First-principles data

AgAu₆Mg (P6̄m2), neutral Hᵢ, supercell size: 24 atoms, reference: pure elements | PET-MAD-S 1.6 (machine-learned potential) | ΔEf: 0.77 eV
ordered Cs₂S₀.₅Se₀.₅ (R3̄m), neutral Se_S, supercell size: 24 atoms, reference: pure elements | SCAN (remark: doubtful: it includes the strain energy of another functional's geometry) | ΔEf: -0.08 eV
PdRhCa₂ (Fm3̄m), neutral V_Ca, supercell size: 32 atoms, reference: pure elements | DFT (r2SCAN) (remark: doubtful) | ΔEf: 3.27 eV
ScIn2Ga2N5 (R3m), neutral O interstitial, 30-atom cell, from the pure elements | DFT (r2SCAN) | ΔEf: 0.25 eV
MoPt3 (P4/mmm), neutral Pt vacancy (next to 12 Pt), 36-atom cell, Mo-rich | DFT (r2SCAN) | ΔEf: 1.01 eV
chromium diboride (P6₃/mmc), neutral Cr_B (site 2 of 3), Cr-rich environment, 48 atoms per supercell | MACE-MPA-0 (machine-learned potential) | ΔEf: 4.17 eV
ordered Sn₀.₁₂₅Ge₀.₈₇₅ (P4̄m2), neutral V_Sn, Ge-rich environment, 32 atoms per supercell | PET-MAD-S 1.6 (machine-learned potential) | ΔEf: 2.48 eV
VLiF₆ (C2/m), neutral Heᵢ, supercell size: 32 atoms, reference: pure elements | hybrid DFT (HSE06) (remark: doubtful: it includes the strain energy of another functional's geometry) | ΔEf: 0.23 eV
VW₃S₄Se₄ (P3m1), neutral v_W (next to 6 Se), supercell size: 36 atoms, reference: pure elements | r2SCAN+D3(BJ) | ΔEf: 5.23 eV
AlW₂V₃ (P4/mmm), neutral W_Al, supercell size: 24 atoms, reference: pure elements | revTPSS (remark: doubtful: it includes the strain energy of another functional's geometry) | ΔEf: 0.59 eV
BaTeSe (Imm2), neutral Ba vacancy (next to 3 Se and 4 Te), 36-atom cell, from the pure elements | DFT (r2SCAN) | ΔEf: 5.55 eV
Bi₂Mn₂Ca (P3̄m1), neutral V_Mn, supercell size: 30 atoms, reference: pure elements | DFT (PBEsol) | ΔEf: -0.07 eV